First-principles data

We ran r²SCAN on an In atom (neighbours O at 2.09, 2.15, 2.18, 2.36, 2.36 and 2.41 Å; nearest metal Zn at 2.93 Å; 5.06 Å from the defect) at an O vacancy holding one H (charge 0; as H on metal; the missing O was bonded to 1 In, 1 Ga and 2 Zn; nearest metals Ga at 1.8 Å, Zn at 2.1 Å, In at 2.4 Å, Zn at 2.6 Å and Ga at 2.6 Å) in amorphous InGaZnO₄ quenched at 270 K/ps (remark: not checked against measurements; a learned potential made the glass; this method's Ga and In couplings were 30 to 70% too small in two measured radicals; the isotropic part lacks core polarization; this form is never the stable one in HSE06) and found that its isotropic ¹¹⁵In hyperfine coupling is 48.3 MHz, its principal ¹¹⁵In hyperfine value (smallest in size) is 47.1 MHz, its principal ¹¹⁵In hyperfine value (middle in size) is 47.2 MHz and its principal ¹¹⁵In hyperfine value (largest in size) is 50.5 MHz.